With DFT-PBEsol, we obtain for D022 Al$_{3}$Ta a density of states within about 0.2 eV of the Fermi level of 0.157 states/eV per atom, a mean Fermi velocity of 3.497 10⁵ m/s, a Drude plasma energy (mean over directions) of 1.979 eV, a Drude plasma energy (in the basal plane) of 1.930 eV, a Drude plasma energy (along c) of 2.072 eV and a resistivity times mean free path, ρλ (mean over directions) of 50.14 10⁻¹⁶ Ω m². Calculations on fluorite-type LaH$_{2}$ in #225 with DFT-PBEsol yield a density of states within about 0.2 eV of the Fermi level of 0.319 states/eV per atom, a mean Fermi velocity of 5.061 10⁵ m/s, a shear modulus (Hill average) of 32.75 GPa, a Young's modulus (Hill average) of 84.41 GPa, an elastic constant C11 of 91.67 GPa and an elastic constant C12 of 54.03 GPa. Calculations on LaIn3 in Pm-3m (+4.5% uniaxial strain along [110]) with revPBE yield a density of states within about 0.2 eV of the Fermi level of 0.519 states/eV per atom. With PBE+SOC, we obtain for InCuAu in #216 a density of states within about 0.2 eV of the Fermi level of 0.392 states/eV per atom and a mean Fermi velocity of 10.73 10⁵ m/s.